DFT results

CaTe3O8 (C2/c, #15), phosphorus at the oxygen position (site 2 of 4), 1/16 substitution by r²SCAN → ΔE_sub 4.20 eV